DFT results

When Ni6SiGe in R-3m (+1% uniaxial strain along [0001]) is calculated with r2SCAN meta-GGA, the atomic volume is 10.8 Å^3/atom.

We ran OFR2 on TaAg in Pm-3m and found that its atomic volume is 17.3 Å^3/atom.

We ran GGA-PBEsol on Sc2GeSe in Cmcm and found that its atomic volume is 19.1 Å^3/atom.

When In2GaP2As in Immm (at 20 GPa) is calculated with r2SCAN meta-GGA, the atomic volume is 17.1 Å^3/atom.

When Ta2N in P-31m (+1.5% biaxial strain in the (0001) plane) is calculated with HSE06 hybrid DFT, the atomic volume is 13.4 Å^3/atom.

We ran HSE06 hybrid DFT on Mg2La2Sb2N in I4/mmm and found that its atomic volume is 23.9 Å^3/atom.

When neptunium monotelluride in Fm-3m is calculated with r2SCAN meta-GGA, the atomic volume is 31.1 Å^3/atom.

When In4AlPBi4 in Imm2 is calculated with GGA-PBEsol, the atomic volume is 33.6 Å^3/atom.